Calculations on Zr substituting for Ti in TiW7 (P-4m2) (1 in 4) with DFT-HSE06 yield a substitution energy of 0.80 eV.

With r2SCAN+SOC, we obtain for Bi substituting for Ge (site 1 of 7) in Sn5Ge7 (P3m1) (1 in 21) (remark: doubtful: it includes the strain energy of another functional's geometry) a substitution energy of 0.57 eV.